{"formula": "H-terminated Si(110)", "case": "reaction Ga(CH3)3(g) + H* → Ga(CH3)2* + CH4(g) (exchange with a surface group; the two bonds swap partners) at a surface Si atom, 1.25 nm² supercell", "xc": "transition-state theory on HSE06-D3(BJ)//r²SCAN+rVV10 with a CCSD(T) cluster correction", "remark": "not checked against measurements", "log10 of the rate constant of crossing the barrier in s⁻¹ (from the adsorbed state, 800 °C)": 4.7, "log10 of the rate constant of crossing the barrier in s⁻¹ (from the adsorbed state, 1000 °C)": 5.8}
{"formula": "low-density a-InGaZnO₄ model with ρ = 5.24 g·cm⁻³", "case": "O atom (bonded to 4 In at 2.16 to 2.28 Å), pristine, quenched model 8", "xc": "LAK on r²SCAN geometries", "remark": "such values missed their lab check; a learned potential made the glass", "quadrupole coupling C_Q of ¹⁷O [MHz]": 1.63}
{"formula": "monoclinic hafnium oxide", "sg": "P2₁/c, #14", "case": "As_O defect, charge 0, spin 1/2, on the O site with 3 Hf at a mean 2.08 Å, about C1 symmetry, nucleus: Hf with 6 O at 2.06 to 2.28 Å and 1 As at 2.50 Å, 2.5 Å from the atom with the most spin", "xc": "r²SCAN on HSE06 geometries", "remark": "this charge is never the stable one", "net spin on the atom (in its Voronoi cell) [electrons]": 0.070}
{"formula": "(101) surface of α-cristobalite SiO₂ with 4.9 Q³ silanols/nm²", "case": "band of the bend of OH bonded to Si (mixed with the motion of the slab's own bonds; Si-O stretch of OH bonded to Si; 8 modes per cell), cell area 1.6 nm²", "xc": "HSE06-D3(BJ)", "remark": "such values missed their lab check in r2SCAN+rVV10", "harmonic wavenumber (intensity-weighted mean) [cm-1]": 957}